{"formula": "ZrTi3Si4", "sg": "Pm", "case": "+3.6% biaxial strain in the (001) plane, other dimensions held", "xc": "DFT-PBEsol", "mean distance to the nearest neighbour [Å]": 2.566, "shortest distance from Ti to its first shell of neighbours [Å]": 2.607, "longest distance from Ti to its first shell of neighbours [Å]": 2.862}
{"formula": "Eu5Cl2Br8", "sg": "P4/n, tetragonal", "xc": "PBE+U", "volume [Å³/atom]": 32}
{"formula": "Ga2InPAs2", "sg": "I-4m2, tetragonal", "xc": "GFN1-xTB (tight binding)", "shear modulus (Hill average) [GPa]": 26.76, "Young's modulus (Hill average) [GPa]": 70.38, "elastic constant C11 [GPa]": 107.0, "elastic constant C12 [GPa]": 32.04, "elastic constant C13 [GPa]": 50.20, "elastic constant C33 [GPa]": 91.97}
{"formula": "AlBN2", "sg": "P3m1, trigonal", "case": "under 5 GPa", "xc": "DFT (LDA)", "remark": "doubtful", "electron effective mass [m_e]": 0.78}
{"formula": "SiAl2", "sg": "P-3m1, trigonal", "xc": "SevenNet-l3i5 (machine-learned potential)", "formation energy [eV/atom]": 0.1}
{"formula": "orthorhombic InS", "case": "-2.25% biaxial strain parallel to (001)", "xc": "DFT-r2SCAN", "remark": "doubtful: it includes the strain energy of another functional's geometry", "energy relative to the unstrained cell [meV/atom]": 18.95}
{"formula": "InSbOF5", "sg": "C2/m, monoclinic", "case": "shear strain of +2.25% between the [001] and [010] directions", "xc": "DFT-PBEsol", "energy relative to the unstrained cell [meV/atom]": 0.272, "shear stress [GPa]": 0.253}
{"formula": "Cu-Zr compound CuZr", "sg": "Cm, monoclinic", "case": "+3% biaxial strain parallel to (010)", "xc": "PET-OMAD-S (machine-learned potential)", "energy relative to the unstrained cell [meV/atom]": 11.76, "mean in-plane stress, positive in tension [GPa]": 3.706}
{"formula": "Co3PdFe3", "sg": "R3", "xc": "DFT-PBEsol", "formation energy [eV/atom]": 0.1}
{"formula": "BaSrRu2O6", "sg": "P4/mmm", "case": "-3% biaxial strain in the (001) plane", "xc": "DFT (LDA)", "remark": "doubtful", "largest spin moment on one atom [μB]": 0.003}
{"formula": "PrFe4P6", "sg": "C2/c", "xc": "DFT-PBE", "formation energy [eV/atom]": -0.4}
{"formula": "FeTeSe", "sg": "Pmn21, orthorhombic", "case": "-1% biaxial strain parallel to (001)", "xc": "DFT-PBE", "volume [Å³/atom]": 19}